DFT results

Q: What does GGA-PBE give for LiHSe (R3m, rhombohedral)?
A: The net spin moment is 0.0 μB per atom.